Computed values

Q: What does hybrid DFT (HSE06) give for AlK₄NaS₄ in I222, #23?
A: The calculated least direct gap is 3.95 eV, the density is 1.95 g/cm³ and the energy above competing phases is 1 meV/atom.